Q: What does r2SCAN give for BaF<sub>6</sub>Te (#12)?
A: The electron density of states mass is 5.1 m_e, the effective density of conduction states at 300 K is 2.9e+20 per cm³, the distance to the next conduction band is 0.10 eV, the hole mass is 1.4 m_e, the hole density of states mass is 3.1 m_e and the effective density of valence states at 300 K is 1.4e+20 per cm³.

Task: estimate the r²SCAN+U result for O<sub>6</sub>Sr<sub>2</sub>UZr (#14).
Answer: electron density of states mass 2.3 m_e, effective density of conduction states at 300 K 8.9e+19 per cm³, distance to the next conduction band of its spin 0.09 eV, hole mass 17 m_e, hole density of states mass 9.6 m_e and effective density of valence states at 300 K 7.5e+20 per cm³

Q: What does r2SCAN give for ZnS (P3m1)?
A: The electron density of states mass is 0.20 m_e, the effective density of conduction states at 300 K is 2.3e+18 per cm³, the distance to the next conduction band is 0.01 eV, the hole mass is 1.4 m_e, the hole density of states mass is 1.9 m_e and the effective density of valence states at 300 K is 6.5e+19 per cm³.
As measured, ZnS (phase not stated) has a hole mass of 0.57 m_e (weighted average).

Task: estimate the r²SCAN+rVV10 result for Br<sub>6</sub>Fr<sub>2</sub>Th (#225).
Answer: electron density of states mass 13 m_e, effective density of conduction states at 300 K 1.1e+21 per cm³, distance to the next conduction band 0.17 eV, hole mass 1.9 m_e, hole density of states mass 7.7 m_e and effective density of valence states at 300 K 5.4e+20 per cm³

Q: What does r²SCAN+rVV10 give for MnSeTeZn (#160)?
A: The electron density of states mass is 3.2 m_e, the effective density of conduction states at 300 K is 1.4e+20 per cm³, the distance to the next conduction band of its spin is 0.14 eV, the hole mass is 0.60 m_e, the hole density of states mass is 1.1 m_e and the effective density of valence states at 300 K is 2.7e+19 per cm³.

Task: estimate the r²SCAN+U result for Ag2CuMnO4 (P2/m).
Answer: electron density of states mass 0.59 m_e, effective density of conduction states at 300 K 1.1e+19 per cm³, distance to the next conduction band of its spin 1.05 eV, hole mass 2.6 m_e, hole density of states mass 4.0 m_e and effective density of valence states at 300 K 2e+20 per cm³

Task: estimate the r2SCAN result for CrLiO<sub>4</sub>Rb (#159).
Answer: electron density of states mass 19 m_e, effective density of conduction states at 300 K 2e+21 per cm³, distance to the next conduction band 0.00 eV, hole mass 4.3 m_e, hole density of states mass 7.6 m_e and effective density of valence states at 300 K 5.2e+20 per cm³

Task: estimate the r²SCAN+U result for CoHPO<sub>4</sub>·H<sub>2</sub>O (#148).
Answer: electron density of states mass 21 m_e, effective density of conduction states at 300 K 2.4e+21 per cm³, distance to the next conduction band of its spin 0.00 eV, distance to the conduction bottom of the other spin 0.06 eV, hole mass 13 m_e and hole density of states mass 9.5 m_e

Task: estimate the r2SCAN result for As<sub>2</sub>MgPbZn (#156).
Answer: electron density of states mass 0.38 m_e, effective density of conduction states at 300 K 5.9e+18 per cm³, distance to the next conduction band 0.71 eV, hole mass 0.19 m_e, hole density of states mass 0.18 m_e and effective density of valence states at 300 K 1.9e+18 per cm³

Q: What does r2SCAN give for BaGaLiO<sub>3</sub> (#63)?
A: The electron density of states mass is 0.64 m_e, the effective density of conduction states at 300 K is 1.3e+19 per cm³, the distance to the next conduction band is 0.69 eV, the hole mass is 1.2 m_e, the hole density of states mass is 6.1 m_e and the effective density of valence states at 300 K is 3.8e+20 per cm³.

Task: estimate the r²SCAN+rVV10 result for Br<sub>6</sub>Rb<sub>2</sub>Se (#225).
Answer: electron density of states mass 0.91 m_e, effective density of conduction states at 300 K 2.2e+19 per cm³, distance to the next conduction band 1.25 eV, hole mass 1.5 m_e, hole density of states mass 6.1 m_e and effective density of valence states at 300 K 3.8e+20 per cm³

Task: estimate the r²SCAN+rVV10 result for AuKPSeS2 (C2/m, monoclinic).
Answer: electron density of states mass 0.70 m_e, effective density of conduction states at 300 K 1.5e+19 per cm³, distance to the next conduction band 0.66 eV, hole mass 0.89 m_e, hole density of states mass 1.3 m_e and effective density of valence states at 300 K 3.6e+19 per cm³

Q: What does r2SCAN give for ordered LiNbSe<sub>0.5</sub>S<sub>1.5</sub> (#156)?
A: The electron density of states mass is 2.0 m_e, the effective density of conduction states at 300 K is 7.2e+19 per cm³, the distance to the next conduction band is 0.45 eV, the hole mass is 0.61 m_e, the hole density of states mass is 0.60 m_e and the effective density of valence states at 300 K is 1.2e+19 per cm³.

Task: estimate the r2SCAN result for MgN<sub>2</sub>Pa<sub>2</sub>Sb<sub>2</sub> (#12).
Answer: electron density of states mass 5.6 m_e, effective density of conduction states at 300 K 3.3e+20 per cm³, distance to the next conduction band 0.08 eV, hole mass 0.59 m_e, hole density of states mass 0.99 m_e and effective density of valence states at 300 K 2.5e+19 per cm³

Q: What does r2SCAN give for OSeTh (#129)?
A: The electron density of states mass is 0.56 m_e, the effective density of conduction states at 300 K is 1e+19 per cm³, the distance to the next conduction band is 0.93 eV, the hole mass is 0.51 m_e, the hole density of states mass is 0.87 m_e and the effective density of valence states at 300 K is 2.1e+19 per cm³.

Q: What does r²SCAN+rVV10 give for CaGeS<sub>2</sub> (#11)?
A: The electron density of states mass is 3.1 m_e, the effective density of conduction states at 300 K is 1.4e+20 per cm³, the distance to the next conduction band is 0.04 eV, the hole mass is 0.46 m_e, the hole density of states mass is 1.2 m_e and the effective density of valence states at 300 K is 3.2e+19 per cm³.

Q: What does r²SCAN+rVV10 give for C<sub>18</sub>H<sub>12</sub>O<sub>6</sub>Si (#2)?
A: The electron density of states mass is 14 m_e, the effective density of conduction states at 300 K is 1.3e+21 per cm³, the distance to the next conduction band is 0.09 eV, the hole mass is 9.0 m_e, the hole density of states mass is 8.5 m_e and the effective density of valence states at 300 K is 6.2e+20 per cm³.

Task: estimate the r2SCAN result for Ag<sub>2</sub>O<sub>3</sub>Si (#19).
Answer: electron density of states mass 0.51 m_e, effective density of conduction states at 300 K 9.1e+18 per cm³, distance to the next conduction band 1.44 eV, hole mass 2.7 m_e, hole density of states mass 3.7 m_e and effective density of valence states at 300 K 1.8e+20 per cm³

Q: What does r²SCAN+U give for Cl<sub>6</sub>GeMnNa<sub>2</sub> (#146)?
A: The electron density of states mass is 4.8 m_e, the effective density of conduction states at 300 K is 2.6e+20 per cm³, the distance to the next conduction band of its spin is 0.11 eV, the hole mass is 2.4 m_e, the hole density of states mass is 2.4 m_e and the effective density of valence states at 300 K is 9.3e+19 per cm³.

Q: What does r²SCAN+rVV10 give for Br<sub>6</sub>Cs<sub>2</sub>Li<sub>2</sub>Sr (#12)?
A: The electron density of states mass is 0.39 m_e, the effective density of conduction states at 300 K is 6e+18 per cm³, the distance to the next conduction band is 0.82 eV, the hole mass is 2.6 m_e, the hole density of states mass is 4.8 m_e and the effective density of valence states at 300 K is 2.6e+20 per cm³.

Task: estimate the r2SCAN result for CuMg<sub>2</sub>O<sub>6</sub>Te (#1).
Answer: electron density of states mass 13 m_e, effective density of conduction states at 300 K 1.2e+21 per cm³, distance to the next conduction band of its spin 1.45 eV, hole mass 13 m_e, hole density of states mass 9.8 m_e and effective density of valence states at 300 K 7.7e+20 per cm³

Q: What does r²SCAN+rVV10 give for C5H6N2 (P212121)?
A: The electron density of states mass is 6.9 m_e, the effective density of conduction states at 300 K is 4.6e+20 per cm³, the distance to the next conduction band is 0.00 eV, the hole mass is 7.7 m_e, the hole density of states mass is 13 m_e and the effective density of valence states at 300 K is 1.1e+21 per cm³.

Q: What does r²SCAN+U give for CeClF<sub>2</sub> (#63)?
A: The electron density of states mass is 11 m_e, the effective density of conduction states at 300 K is 9.4e+20 per cm³, the distance to the next conduction band of its spin is 0.00 eV, the distance to the conduction bottom of the other spin is 0.89 eV, the hole mass is 42 m_e and the hole density of states mass is 20 m_e.

Task: estimate the r2SCAN result for AtLaLi<sub>2</sub>O<sub>6</sub> (#148).
Answer: electron density of states mass 3.0 m_e, effective density of conduction states at 300 K 1.3e+20 per cm³, distance to the next conduction band 3.68 eV, hole mass 2.9 m_e, hole density of states mass 11 m_e and effective density of valence states at 300 K 9e+20 per cm³

Q: What does r2SCAN give for FeNaS<sub>3</sub>V (#11)?
A: The electron density of states mass is 7.5 m_e, the effective density of conduction states at 300 K is 5.1e+20 per cm³, the distance to the next conduction band of its spin is 0.01 eV, the hole mass is 2.3 m_e, the hole density of states mass is 3.7 m_e and the effective density of valence states at 300 K is 1.8e+20 per cm³.

Task: estimate the r²SCAN+U result for ClCrO<sub>3</sub>Sr<sub>2</sub> (#129).
Answer: electron density of states mass 4.5 m_e, effective density of conduction states at 300 K 2.4e+20 per cm³, distance to the next conduction band of its spin 0.00 eV, hole mass 3.7 m_e, hole density of states mass 7.0 m_e and effective density of valence states at 300 K 4.6e+20 per cm³

Q: What does r²SCAN+rVV10 give for C<sub>15</sub>H<sub>15</sub>FN<sub>4</sub>O<sub>2</sub>S<sub>2</sub> (#2)?
A: The electron density of states mass is 7.1 m_e, the effective density of conduction states at 300 K is 4.8e+20 per cm³, the distance to the next conduction band is 0.20 eV, the hole density of states mass is 14 m_e, the effective density of valence states at 300 K is 1.3e+21 per cm³ and the distance to the next valence band is 0.04 eV.

Task: estimate the r²SCAN+U result for Y3Ti3O8Se2 (P21/m).
Answer: electron density of states mass 2.4 m_e, effective density of conduction states at 300 K 9e+19 per cm³, distance to the next conduction band of its spin 0.24 eV, hole mass 14 m_e, hole density of states mass 16 m_e and effective density of valence states at 300 K 1.5e+21 per cm³

Q: What does r²SCAN+rVV10 give for C<sub>2</sub>H<sub>6</sub>Cl<sub>3</sub>O<sub>2</sub>Ta (#2)?
A: The electron density of states mass is 16 m_e, the effective density of conduction states at 300 K is 1.7e+21 per cm³, the distance to the next conduction band is 0.00 eV, the hole mass is 15 m_e, the hole density of states mass is 9.0 m_e and the effective density of valence states at 300 K is 6.7e+20 per cm³.

Task: estimate the r2SCAN result for LaAgO2 (P63/mmc).
Answer: electron density of states mass 0.82 m_e, effective density of conduction states at 300 K 1.9e+19 per cm³, distance to the next conduction band 0.59 eV, hole mass 3.8 m_e, hole density of states mass 19 m_e and effective density of valence states at 300 K 2e+21 per cm³

Q: What does r2SCAN give for Fr<sub>3</sub>O<sub>8</sub>S<sub>2</sub> (#12)?
A: The electron density of states mass is 11 m_e, the effective density of conduction states at 300 K is 9.4e+20 per cm³, the hole mass is 16 m_e, the hole density of states mass is 10 m_e, the effective density of valence states at 300 K is 8.5e+20 per cm³ and the distance to the next valence band of its spin is 0.07 eV.

Q: What does r2SCAN give for AgCrSe<sub>2</sub> (#160)?
A: The electron density of states mass is 0.65 m_e, the effective density of conduction states at 300 K is 1.3e+19 per cm³, the distance to the next conduction band of its spin is 1.58 eV, the distance to the conduction bottom of the other spin is 1.02 eV, the hole mass is 2.0 m_e and the hole density of states mass is 3.4 m_e.